DFT results

When Pd3Pb2As in Cmc21 (DFT structure at the r2SCAN level, a axis longest and c shortest) is calculated with r2SCAN with spin–orbit coupling + Boltzmann transport with a constant mean free path (remark: the same calculation in r2SCAN missed its lab check), the 295 K ordinary Hall coeff. (low field, B along a, − for electrons, + for holes) is -5.36 ×10⁻¹⁰ m³/C, the ordinary RH (B ∥ b, B → 0, 295 K) is -2.92 ×10⁻¹⁰ m³/C, the weak-field ordinary Hall constant at 295 K for a c-axis field (positive if hole-like) is -4.79 ×10⁻¹⁰ m³/C and the orientationally averaged weak-field ordinary Hall coefficient at 295 K is -4.36 ×10⁻¹⁰ m³/C.
When Ca2Pt2Ge in C2/c (r2SCAN-optimized geometry with lattice parameters b < c < a) is calculated with r2SCAN with spin–orbit coupling + Boltzmann transport with a constant mean free path (remark: the same calculation in r2SCAN missed its lab check; the mean Hall coefficient's sign depends on the scattering that is assumed; so anisotropic that a polycrystal's value can lie far from the mean), the orientationally averaged weak-field ordinary Hall coefficient at 295 K is -1.21 ×10⁻¹⁰ m³/C.
We ran RPBE + Boltzmann transport with electron-phonon scattering on fcc Ca in Fm-3m (remark: the same calculation in r2SCAN missed its lab check on Hall coefficients for a constant mean free path) and found that its ordinary Hall coefficient for ωcτ ≪ 1 at 295 K (RH < 0 for electrons) is -3.05 ×10⁻¹⁰ m³/C and its 295 K carrier Hall mobility (phonon scattering only) is 46 cm2/V·s.
When rock-salt LaSb in Fm-3m (r2SCAN-relaxed structure) is calculated with r2SCAN with spin–orbit coupling + Boltzmann transport with a constant relaxation time (remark: the same calculation in r2SCAN missed its lab check on Hall coefficients for a constant mean free path; without dispersion, so weakly bound layers or chains may lie too far apart; its Fermi surface is small, so slight doping could change this greatly), the ordinary Hall coefficient for ωcτ ≪ 1 at 295 K (RH < 0 for electrons) is -91.2 ×10⁻¹⁰ m³/C.
When Pt2CuAl in P4/mmm (r2SCAN-relaxed structure) is calculated with r2SCAN with spin–orbit coupling + Boltzmann transport with a constant relaxation time (remark: the same calculation in r2SCAN missed its lab check on Hall coefficients for a constant mean free path), the 295 K ordinary Hall coeff. (low field, B along a, − for electrons, + for holes) is 4.12 ×10⁻¹⁰ m³/C, the weak-field ordinary Hall constant at 295 K for a c-axis field (positive if hole-like) is 9.69 ×10⁻¹⁰ m³/C and the orientationally averaged weak-field ordinary Hall coefficient at 295 K is 5.97 ×10⁻¹⁰ m³/C.
When YCuAs2 in P4/nmm (r2SCAN-relaxed structure) is calculated with r2SCAN + Boltzmann transport with a constant relaxation time (remark: this method missed its lab check on Hall coefficients for a constant mean free path; the mean Hall coefficient's sign depends on the scattering that is assumed; so anisotropic that a polycrystal's value can lie far from the mean; numerically unsure, as it hardly conducts in one direction), the 295 K ordinary Hall coeff. (low field, B along a, − for electrons, + for holes) is -8.86 ×10⁻¹⁰ m³/C, the weak-field ordinary Hall constant at 295 K for a c-axis field (positive if hole-like) is 0.545 ×10⁻¹⁰ m³/C and the orientationally averaged weak-field ordinary Hall coefficient at 295 K is -5.73 ×10⁻¹⁰ m³/C.
We ran LAK + Boltzmann transport with a constant mean free path on MnP-type ZrTe (r2SCAN-optimized geometry with lattice parameters b < c < a) (remark: the same calculation in r2SCAN missed its lab check) and found that its 295 K ordinary Hall coeff. (low field, B along a, − for electrons, + for holes) is -17.7 ×10⁻¹⁰ m³/C, its ordinary RH (B ∥ b, B → 0, 295 K) is 10.5 ×10⁻¹⁰ m³/C, its weak-field ordinary Hall constant at 295 K for a c-axis field (positive if hole-like) is -27.6 ×10⁻¹⁰ m³/C and its orientationally averaged weak-field ordinary Hall coefficient at 295 K is -11.6 ×10⁻¹⁰ m³/C.
We ran PBEsol + Boltzmann transport with a constant relaxation time on LaMg2Pd in Cmcm (relaxed using the r2SCAN functional, a the shortest axis and b the longest) (remark: the same calculation in r2SCAN missed its lab check on Hall coefficients for a constant mean free path; the mean Hall coefficient's sign depends on the scattering that is assumed; so anisotropic that a polycrystal's value can lie far from the mean) and found that its 295 K ordinary Hall coeff. (low field, B along a, − for electrons, + for holes) is 6.44 ×10⁻¹⁰ m³/C, its ordinary RH (B ∥ b, B → 0, 295 K) is -3.51 ×10⁻¹⁰ m³/C, its weak-field ordinary Hall constant at 295 K for a c-axis field (positive if hole-like) is -9.12 ×10⁻¹⁰ m³/C and its orientationally averaged weak-field ordinary Hall coefficient at 295 K is -2.06 ×10⁻¹⁰ m³/C.